DFT results

## Pd diffusion along the Σ3 (111)[1-10] symmetric tilt grain boundary in fcc Cu
r²SCAN results
remark: this method missed its lab check
relative energy of substitutional Pd, referenced to the most stable Pd state there: 0.00 eV
excess energy of the Pd_Cu–V_Cu defect complex over the most favorable Pd state there: 1.12 eV